r²SCAN+SOC gives Hf substituting for Ti in TiCu2Al (space group Fm-3m) (1 in 8) a N(E) within ~0.4 eV of E_F of 0.407 states/eV per atom.
r²SCAN+SOC predicts that iridium on the platinum site in AgPt2Se4 (space group I41/amd) (1 in every 8 substituted) has a N(E) within ~0.4 eV of E_F of 0.425 states/eV per atom.
HSE06 predicts that a (010) slab of CuNiPdLa2 (space group P21/m) (film thickness 6.2 Å) has a N(E) within ~0.2 eV of E_F of 0.482 states/eV per atom.
r²SCAN gives GaCuPdIr (space group F-43m) a N(E) within ~0.4 eV of E_F of 0.397 states/eV per atom.
GGA-PBEsol gives a (100) slab of Ga2PtRhCa (space group P4/nmm) (film thickness 4.2 Å) a work function of 3.63 eV.
r²SCAN+D3(BJ) gives the neutral arsenic self-interstitial in Ga6P2As3Sb (space group Pmm2) (cell size N_atoms = 24) a theoretical energy gap between occupied and unoccupied states of 0.000 eV.
MEAM (force field) predicts that a (10-10) slab of Co (cobalt metal) (space group P6/mmm) (film thickness 11.2 Å) has a surface formation energy of 1.81 J/m2. Experiment gives Co (Fm-3m) a mean surface energy of 2.282 J/m² (high temperature, near melting point).
r²SCAN gives IrRu2Si3 (space group P4/mmm) a ΔH_f of -0.50 eV/atom.